First-principles data

Formula & Symmetry & Theory & Remark & Result & observed \\
\hline
GeNbVTe$_{4}$ & P2$_{1}$ & r²SCAN+rVV10 & - & largest atom-resolved magnetic moment 0.65 Bohr magnetons; μ$_{0M}$ 0.00 T & - \\
thulium vanadium boride TmV$_{17}$B$_{36}$ & Pmmm & r2SCAN & 4f moments left out; the magnetic order is undecided & largest atom-resolved magnetic moment 1.11 Bohr magnetons; μ$_{0M}$ 0.03 T; unsigned degree of spin polarisation at E$_{F}$ 5 % & - \\
Dy2ScSi2 & P4/mbm & r2SCAN & 4f moments left out & largest atom-resolved magnetic moment 0.17 Bohr magnetons; μ$_{0M}$ 0.06 T; unsigned degree of spin polarisation at E$_{F}$ 7 % & - \\
Sr$_{11}$EuBi$_{12}$Cu$_{12}$S$_{36}$ & Pm & r2SCAN & the magnetic order is undecided & largest atom-resolved magnetic moment 6.85 Bohr magnetons; μ$_{0M}$ 0.05 T; E(lowest non-FM order) − E(FM) 0.0 meV per magnetic atom & - \\
Mn3Al2Si3O12 & Ia-3d & HSE06 & - & largest atom-resolved magnetic moment 4.36 Bohr magnetons; μ$_{0M}$ 0.00 T; E(lowest non-FM order) − E(FM) -5 meV per magnetic atom & - \\
Co5Ni3B4 & Amm2 & r2SCAN & - & largest atom-resolved magnetic moment 1.53 Bohr magnetons; μ$_{0M}$ 0.00 T; unsigned degree of spin polarisation at E$_{F}$ 0.00 %; E(lowest non-FM order) − E(FM) -27 meV per magnetic atom & - \\
PaZr$_{4}$Ti$_{2}$MoSe$_{16}$ & C2/m & r²SCAN+rVV10 & the magnetic order is undecided & largest atom-resolved magnetic moment 1.86 Bohr magnetons; μ$_{0M}$ 0.06 T; E(lowest non-FM order) − E(FM) -3 meV per magnetic atom & - \\
Ti6Fe5In2 & R-3m & r2SCAN & - & largest atom-resolved magnetic moment 2.66 Bohr magnetons; μ$_{0M}$ 0.21 T; unsigned degree of spin polarisation at E$_{F}$ 15 % & - \\
Ba$_{8}$Cu$_{4}$(AsO$_{4}$)$_{7}$(PO$_{4}$) & Pm & r²SCAN+U & - & largest atom-resolved magnetic moment 0.71 Bohr magnetons; μ$_{0M}$ 0.00 T; E(lowest non-FM order) − E(FM) -10 meV per magnetic atom & - \\
BaLa23V7BO48 & Pm & HSE06 & the magnetic order is undecided & largest atom-resolved magnetic moment 1.44 Bohr magnetons; μ$_{0M}$ 0.12 T; E(lowest non-FM order) − E(FM) 0.0 meV per magnetic atom & - \\
TaWCoPb intermetallic & I4/mmm & r2SCAN & the magnetic order is undecided & largest atom-resolved magnetic moment 1.31 Bohr magnetons; μ$_{0M}$ 0.00 T; unsigned degree of spin polarisation at E$_{F}$ 0.00 %; E(lowest non-FM order) − E(FM) -4 meV per magnetic atom & - \\
La4W5ReO24 & P1 & HSE06 & the magnetic order is undecided & largest atom-resolved magnetic moment 0.33 Bohr magnetons; μ$_{0M}$ 0.02 T; E(lowest non-FM order) − E(FM) 0.0 meV per magnetic atom & - \\
Ce$_{3}$BiGe$_{4}$O$_{16}$ & C222 & r2SCAN & the magnetic order is undecided & largest atom-resolved magnetic moment 0.13 Bohr magnetons; μ$_{0M}$ 0.04 T & - \\
LaCo$_{4}$AlO$_{3}$N & P4mm & r2SCAN & the magnetic order is undecided & largest atom-resolved magnetic moment 1.95 Bohr magnetons; μ$_{0M}$ 0.72 T; unsigned degree of spin polarisation at E$_{F}$ 96 %; E(lowest non-FM order) − E(FM) 0.4 meV per magnetic atom & - \\
magnesium vanadium sulfide Mg$_{4}$VS$_{5}$ & I4/m & r²SCAN+rVV10 & - & largest atom-resolved magnetic moment 2.44 Bohr magnetons; μ$_{0M}$ 0.00 T; E(lowest non-FM order) − E(FM) -33 meV per magnetic atom & - \\
Sr5RuO8 & Pbam & PBEsol & - & largest atom-resolved magnetic moment 1.00 Bohr magnetons; μ$_{0M}$ 0.11 T; unsigned degree of spin polarisation at E$_{F}$ 100 %; E(lowest non-FM order) − E(FM) 13 meV per magnetic atom & - \\
titanium zinc antimonide Ti$_{6}$ZnSb & Pm$\bar{3}$ & r²SCAN+rVV10 & the magnetic order is undecided & largest atom-resolved magnetic moment 0.69 Bohr magnetons; μ$_{0M}$ 0.10 T; unsigned degree of spin polarisation at E$_{F}$ 10 %; E(lowest non-FM order) − E(FM) -7 meV per magnetic atom & - \\
ruthenium iridium silicide Ru$_{3}$IrSi$_{4}$ & R3 & r2SCAN & the magnetic order is undecided & largest atom-resolved magnetic moment 0.24 Bohr magnetons; μ$_{0M}$ 0.10 T; unsigned degree of spin polarisation at E$_{F}$ 40 %; E(lowest non-FM order) − E(FM) 2 meV per magnetic atom & - \\
rubidium chromium titanium oxide RbCrTiO$_{4}$ & P2$_{1}$/m & r2SCAN & - & largest atom-resolved magnetic moment 2.38 Bohr magnetons; μ$_{0M}$ 0.00 T; E(lowest non-FM order) − E(FM) -8 meV per magnetic atom & - \\
Co$_{3}$Pt intermetallic & P2$_{1}$/m & r2SCAN & - & largest atom-resolved magnetic moment 2.02 Bohr magnetons; μ$_{0M}$ 1.43 T; unsigned degree of spin polarisation at E$_{F}$ 67 %; E(lowest non-FM order) − E(FM) 32.8 meV per magnetic atom & Co3Pt (phase not stated): saturation magnetisation = 1.382 T \\
CoNi$_{2}$Cu$_{4}$ intermetallic & R$\bar{3}$m & r2SCAN & the magnetic order is undecided & largest atom-resolved magnetic moment 2.02 Bohr magnetons; μ$_{0M}$ 0.50 T; unsigned degree of spin polarisation at E$_{F}$ 54 %; E(lowest non-FM order) − E(FM) 1 meV per magnetic atom & - \\
Sr$_{6}$Mn$_{2}$TiGe$_{3}$O$_{18}$ & Cmmm & r2SCAN & - & largest atom-resolved magnetic moment 2.41 Bohr magnetons; μ$_{0M}$ 0.00 T; E(lowest non-FM order) − E(FM) -44 meV per magnetic atom & - \\
strontium copper hafnium oxide Sr$_{16}$CuHf$_{7}$O$_{32}$ & P2/m & PBE0 & the magnetic order is undecided & largest atom-resolved magnetic moment 0.63 Bohr magnetons; μ$_{0M}$ 0.01 T & - \\
MgCr$_{4}$Pd$_{5}$Pt$_{2}$ intermetallic & P4/mmm & r2SCAN & - & largest atom-resolved magnetic moment 3.18 Bohr magnetons; μ$_{0M}$ 0.00 T; unsigned degree of spin polarisation at E$_{F}$ 0.00 %; E(lowest non-FM order) − E(FM) -348 meV per magnetic atom & - \\